{"compound": "hexagonal Pt2Si3", "space_group": "P6_3/mmc", "method": "LDA", "mean density of states in a window of roughly ±0.4 eV centred on EF [states/eV per atom]": 0.284}
{"compound": "monoclinic Sr6N2OF3", "space_group": "C2/m", "system": "neutral copper interstitial defect, 36-site supercell", "method": "HSE06", "remark": "doubtful: the average over energy may be far from the value at the Fermi level itself, and can even change the other way", "mean density of states in a window of roughly ±0.4 eV centred on EF [states/eV per atom]": 0.070}